First-principles data

EAM (force field) gives PdCoPt2 (space group P4/mmm) a bulk modulus K of 271 GPa.
MACE-MPA-0 (machine-learned potential) predicts that BaBi2 (space group Fd-3m) has a bulk modulus K of 34 GPa.
GGA-PBEsol predicts that SrPdAl (space group P-62m) has a bulk modulus K of 65 GPa.
PET-MAD-S 1.6 (machine-learned potential) gives Hg2MgZnSe4 (space group Ama2) a bulk modulus K of 50 GPa.
MACE-MPA-0 (machine-learned potential) predicts that CdTiN2 (space group I-42d) has a bulk modulus K of 141 GPa.
r²SCAN predicts that Ru2AgNiAl4 (space group P4mm) has a bulk modulus K of 161 GPa.
MACE-MPA-0 (machine-learned potential) gives MgCdHfO4 (space group Imma) a bulk modulus K of 128 GPa.
MACE-MPA-0 (machine-learned potential) gives B4As3P (space group P-43m) a bulk modulus K of 174 GPa.
PET-OMat-S (machine-learned potential) gives Co5Ga6 (space group Immm) a bulk modulus K of 150 GPa.
GGA-PBEsol predicts that Cd3SbBr3 (space group Pm) has a bulk modulus K of 11 GPa.
r²SCAN+rVV10 gives SbCl3 (space group P-31m) a bulk modulus K of 12 GPa.
GGA-PBEsol gives VCo3 (space group I4/mmm) a bulk modulus K of 234 GPa.
PET-OMat-S (machine-learned potential) predicts that Hf6SnBi2 (space group P-62m) has a bulk modulus K of 106 GPa.
r²SCAN gives BaCa3Se4 (space group Cmmm) (on the lattice of BaCa3S4) a bulk modulus K of 76 GPa.
r²SCAN predicts that Sr3CaO4 (space group Pm-3m) has a bulk modulus K of 98 GPa.
MACE-MPA-0+D3(BJ) (machine-learned potential) predicts that HfPd2O6 (space group P-31m) has a bulk modulus K of 202 GPa.